First-principles data

When Li3CoAl [P4mm] is calculated with DFT-PBE, the calculated band gap is 0.0 eV.
We ran DFT-r2SCAN on Ba2LaCuInO7 [I4mm] and found that its calculated band gap is 0.0 eV.
When CeUNi2Al [Cmmm] (no spin) is calculated with DFT-r2SCAN, the calculated band gap is 0.0 eV.
When cubic SrF2 [Fm-3m] is calculated with DD-RSH-CAM with spin-orbit coupling, the calculated band gap is 13.1 eV.
We ran r2SCAN0 on Tl2HfF6 [P-3m1] and found that its calculated band gap is 7.1 eV.
We ran DFT-HSE06 on BaP3 [C2/m] and found that its calculated band gap is 1.2 eV.
We ran DD-r2SCANH with spin-orbit coupling on Au4I3Cl [Cmm2] and found that its calculated band gap is 2.3 eV.
When Li3V2Mo4O11 [C2/m] is calculated with r2SCAN+U+rVV10, the calculated band gap is 0.0 eV.
When Co2S2BrCl [Pmm2] is calculated with GW (G₀W₀@r2SCAN), the calculated band gap is 0.6 eV.
We ran DFT-r2SCAN on Lu3Re5Si [C2/m] and found that its calculated band gap is 0.0 eV.
When Rb2HfF6 [P-3m1] is calculated with DFT-HSE06, the calculated band gap is 9.3 eV.
We ran DD-r2SCANH with spin-orbit coupling on Cs2SiF6 [P-3m1] and found that its calculated band gap is 13.1 eV.
We ran DFT-HSE06 on SrB2P2O9 [C2] and found that its calculated band gap is 7.5 eV.
When Rb2GeO3 [Cmc21] is calculated with r2SCAN+U, the calculated band gap is 3.6 eV.
When WSCl [F-43m] is calculated with DFT-HSE06, the calculated band gap is 1.9 eV.
We ran DFT-HSE06 on As2SeS2 [Cc] and found that its calculated band gap is 1.9 eV. In experiments on As2SeS2 (amorphous), the optical gap is 1.79 eV (298 K, glass; edge at 15% transmission, 0.178 cm thick (absorption about 8 cm-1), optical transmission).